Calculated properties

Crystal, Functional, Remark, Reaction energy for separately adsorbed reactants and products [eV]
scission of surface-bound HCOOH into surface-bound HCO and OH on Ru(0001), RPBE//rev-vdW-DF2, not checked against measurements, -0.05